DFT results

According to r²SCAN, Ca2Cu3Ge5 (space group Ibam) has a N(E_F) of 0.23 per eV per atom. At the r²SCAN level, Ir2AuZn4 (space group Cmmm) shows a N(E_F) of 0.26 per eV per atom. According to r²SCAN, ScVAu4 (space group P4/mmm) has a N(E_F) of 0.23 per eV per atom. At the r²SCAN level, ZrAu6Zn5 (space group Cmmm) shows a N(E_F) of 0.28 per eV per atom. At the r²SCAN level, Sr2Rh3Sn5 (space group Ibam) shows a N(E_F) of 0.59 per eV per atom. According to r²SCAN, SrRuCuGe2 (space group I-4m2) has a N(E_F) of 0.63 per eV per atom. According to r²SCAN, La4RuPd (space group C2/c) has a N(E_F) of 1.07 per eV per atom. At the r²SCAN level, Nb6PtGa (space group I4/mmm) shows a N(E_F) of 0.85 per eV per atom. According to r²SCAN, VCoNi2 (space group Amm2) has a N(E_F) of 0.68 per eV per atom. According to r²SCAN, CaYPdPt (space group Amm2) has a N(E_F) of 0.42 per eV per atom. According to r²SCAN, MgSi (space group P-1) has a N(E_F) of 0.24 per eV per atom. At the r²SCAN level, La3NiRh2In2Sn (space group Amm2) shows a N(E_F) of 0.61 per eV per atom. At the r²SCAN level, Sr3LaPd4 (space group P4/mmm) shows a N(E_F) of 0.35 per eV per atom. According to r²SCAN, Y2IrAs (space group Amm2) has a N(E_F) of 0.26 per eV per atom. According to r²SCAN, Ni3RhZn4 (space group Pmmm) has a N(E_F) of 0.26 per eV per atom. According to r²SCAN, TiNi6Sn (space group P4/mmm) has a N(E_F) of 0.29 per eV per atom.